Calculated properties

* InAu<sub>5</sub>Sb<sub>2</sub> [P2<sub>1</sub>/m]: WC density of electronic states g(E) within roughly 0.4 eV on either side of the Fermi level 0.350 states/eV per atom
* HfTiS<sub>3</sub>Se [Cm], N<sub>S</sub> (site 6 of 6), 1/18 substitution: HSE06+D3(BJ) calculated largest eigenvalue gap in the neighborhood of the Fermi level 0.742 eV, calculated highest occupied to lowest unoccupied eigenvalue gap 0.000 eV
* Ca3SeC3 [P-6m2], (11-20) surface, 6.1 Å film: DFT (PBEsol) calculated bandgap 0.32 eV
* Cd<sub>2</sub>Zn<sub>4</sub>S<sub>2</sub>TeSe<sub>3</sub> [C2]: DFT (LDA) calculated bandgap 0.00 eV